## an O vacancy near the interface of Al2O3 on As-terminated In0.5Ga0.5As(001), 1.8 Å into the amorphous Al2O3 from interface 1, the upper As-terminated (001) face of In0.5Ga0.5As against Al2O3
TASK results
remark: one site in one model; shallow levels aren't counted
charge state with the lowest formation energy at every Fermi level in the In₀.₅Ga₀.₅As gap: 0.00 e